Within HSE06 at r2SCAN's lattice, S replacing N complexed with Sc replacing Ga in gallium nitride (GaN) (charge +1, C3v symmetry) is found to have a ⟨d(S–Ga)⟩ over 3 Ga neighbors of the defect S of 2.248 Å.